Calculated properties

beta-tin Si (space group I41/amd)
functional: GFN1-xTB (tight binding)
electronic DOS in a window of about ±0.2 eV centered on the Fermi energy: 0.537 states/eV per atom
average vF: 8.022 10⁵ m/s

rhombohedral TaSbMo₂O₁₁ (space group R3m)
functional: PET-OMat-S+D3(BJ) (machine-learned potential)
average volume per atom: 15.6 Å³/atom

rhombohedral Zn₅S₃Se₂ (space group R3m), under biaxial strain of +1.5% in the (101̄0) plane
functional: DFT (LDA)
average volume per atom: 20.2 Å³/atom

monoclinic SnSi₃O₈ (space group C2/m), under biaxial strain of -1% in the (010) plane
functional: WC
calculated Eg^dir: 3.210 eV